Crystal; Symmetry; Theory; Remark; Result
TaIr3Al2; #123; SOGGA; -; atomic volume 14.0 Å3/atom
Ga7PSb6; #119; DFT (PBEsol); doubtful: the gap is so narrow that the bands may be crossed or inverted; calculated E_gap 0.02 eV